DFT results

Task: estimate the ωB97M-V//ωB97X-D3(BJ) result for the gas-phase dissociation ZnEt2(SMe2)⁺ → ZnEt2⁺ + Me2S (remark: not checked against measurements).
Answer: dissociation energy (T = 0 K) 1.25 eV